When monoclinic SnNbS$_{2}$ (space group P2$_{1}$/c) (element: Sn) is calculated with r2SCAN+rVV10, calibrated, the isomer shift δ(¹¹⁹Sn) is 2.68 mm/s.